Computed values

amorphous 4:1:1 indium-gallium-zinc oxide, O atom (neighbours Ga at 1.91 Å (which has 4 O), Zn at 2.04 Å (4 O), In at 2.14 Å (5 O), In at 2.21 Å (6 O); 3.8 Å from the defect) at an O vacancy (charge +2; the missing O was bonded to 2 In, 1 Ga and 1 Zn; nearest metals Ga at 2.3 Å, In at 2.3 Å, In at 2.5 Å, Zn at 2.7 Å and In at 3.6 Å), 1 eV smearing, energy calibration from the experimental ZnO peak position by r²SCAN with a full core hole (remark: such values missed their lab check; a learned potential made the glass; includes a lasting rearrangement of the glass) -> O K-edge absorption onset at a cross section of 0.25 Mb 532.31 eV, center of gravity of the O K-edge absorption from 528 to 548 eV 538.77 eV, position of the 1st of 3 absorption peaks at the O K edge 534.0 eV, energy of the 2nd of 3 peaks in the O K-edge XANES 540.3 eV, position of the 3rd of 3 oxygen K-edge X-ray absorption peaks 545.0 eV
hydroxylated α-Al<sub>2</sub>O<sub>3</sub>(0001) termination with 15.3 μ-OH/nm², surface Al atom (bonded to 5 O; 1.4 Å below the adsorbate-free surface's top heavy atom) beside the adsorbed product of the step O-H* + MoCl5 → O-MoCl4* + HCl, adsorbate coverage of 0.73 per nm² by r²SCAN ΔSCF on r²SCAN+rVV10 geometries (remark: its lab check passed, but had no case like this; the product may have lower forms) -> ΔE<sub>B</sub>(Al 2p3/2) relative to the substrate line 0.34 eV, Al 2p3/2 CLS in the initial-state approximation, relative to the substrate peak 0.19 eV, screening component of the substrate-referenced aluminum 2p3/2 binding-energy shift 0.15 eV
beryllium–krypton neutral-atom pair in isolation, state: lowest found, energy reference: free atoms by scalar-relativistic LDA (remark: not checked against measurements) -> interaction potential at an internuclear distance of 2.4 Å 0.382 eV, interaction potential at an internuclear distance of 2.6 Å 0.184 eV, interaction potential at an internuclear distance of 2.8 Å 0.064 eV, interaction potential at an internuclear distance of 3 Å -0.003 eV, interaction potential at an internuclear distance of 3.25 Å -0.041 eV, interaction potential at an internuclear distance of 3.5 Å -0.051 eV
oxidative attack by H<sub>2</sub>O<sub>2</sub> on the Ge–H bond of Ge(OH)<sub>3</sub>-H in water, extra explicit H2O: 3, etchant: 1 mol/L, path: alternative to lowest found, mechanism: multistep oxidation by r²SCAN-D4/SMD//B3LYP-D4 (remark: this method missed its lab check; ωB97M-V's barriers for Ge and SiGe are far above those from measured etch rates) -> Gibbs free energy barrier at 25 °C (largest rise from the reactants or any preceding minimum) 93.7 kJ mol⁻¹
Mg<sub>2</sub>Ir<sub>5</sub>B<sub>2</sub>As in P4/mbm, at the r2SCAN equilibrium geometry by HSE06 + Boltzmann transport with a constant relaxation time (remark: the same calculation in r2SCAN missed its lab check on Hall coefficients for a constant mean free path; may not be converged; so anisotropic that a polycrystal's value can lie far from the mean) -> ordinary R<sub>H</sub> at 295 K (H ∥ a, low-field limit, negative if electron-like) 1.59 ×10⁻¹⁰ m³/C, ordinary Hall coefficient R<sub>0</sub> in the low-field limit (T = 295 K, H ∥ c, negative for electrons) -4.85 ×10⁻¹⁰ m³/C, orientationally averaged weak-field ordinary Hall coefficient at 295 K -0.557 ×10⁻¹⁰ m³/C
the gas-phase dissociative ionization e⁻ + Ta(allyl)Cl4 → Ta(allyl)Cl3⁺ + Cl + 2 e⁻ by B2GP-PLYP-D3(BJ)//ωB97X-D3(BJ) (remark: not checked against measurements) -> thermochemical threshold E<sub>th</sub>(0 K) 10.32 eV
2H-AlN, substitutional Ba impurity at the Al site (Ba<sub>Al</sub>), charge state -1, free-carrier scattering neglected, defect concentration 1 × 10²⁰ cm⁻³, directionally averaged by PBEsol (partly with r²SCAN force constants) + T-matrix and Boltzmann transport (remark: the same calculation in r2SCAN missed its lab check on dopants that give free carriers; the defect's scattering is probably a little low; from a small supercell, whose images affect the defect strongly) -> κ<sub>L</sub> at 200 K 113 W/mK, κ<sub>L</sub> at 400 K 77.6 W/mK, κ<sub>L</sub> at 600 K 59.3 W/mK
the fourth transition state in the aqueous cleavage of the Si-O bond of SiF3-OSiH3 (a cluster model of SiO2) by OH⁻ with N(CH3)4⁺, 3 further explicit waters, etchant at 1 mol/L, its parts already together, associative path; at this point: Si-O breaks by B3LYP-D4/C-PCM -> Si–O_LG distance (LG: leaving group) 2.407 Å, modulus of the imaginary frequency ω<sub>i</sub> 65 cm^-1